Calculated properties

rutile SnO2 (space group P42/mnm), Ga on Sn's site next to Zn on Sn's site, charge -2, spin 1/2, about Cs symmetry, nucleus: Sn with 6 O at 2.01 to 2.09 Å, 4.74 Å from the atom with the most spin / DFT-HSE06 (remark: the isotropic part lacks core polarization) / smallest-magnitude ¹¹⁹Sn A-tensor principal component 17.8 MHz / intermediate-magnitude principal component of the tin-119 hyperfine interaction 17.8 MHz / principal ¹¹⁹Sn hyperfine coupling constant of largest magnitude 19.1 MHz